First-principles data

[HSE06] interstitial H in amorphous InGaZnO4, mean over 8 sites with 1 Ga + 2 Zn around the hydroxyl's O (remark: a learned potential made the glass; not checked against measurements): lowest one-hop O–O proton transfer barrier, q = +1 = 0.82 eV
[r²SCAN] an O vacancy holding one H in amorphous In-Ga-Zn oxide (In:Ga:Zn = 1:4:1), mean over sites (remark: a learned potential made the glass; not checked against measurements): lowest single-hop barrier from metal-bound H to hydroxyl, charge state +1 = 1.29 eV, min. hopping barrier (single hop), H moving among metals, charge state +1 = 1.99 eV